DFT results

crystal; symmetry; method; result
CaAsN; P2₁/m; PBEsol; "cell length a 4.998 Å; lattice parameter b 3.923 Å; c-axis length 5.543 Å; density ρ 3.975 g/cm³; ⟨dNN⟩ 1.982 Å; conventional-cell β 97.35 deg"
yttrium copper manganese germanide (YCuMnGe₂); I4̄m2; r2SCAN; "cell length a 4.053 Å; c-axis length 10.62 Å; density ρ 6.716 g/cm³; ⟨dNN⟩ 2.600 Å; shortest bond length from Y to its first coordination sphere 3.124 Å; d_max from Y to its first coordination shell 3.339 Å"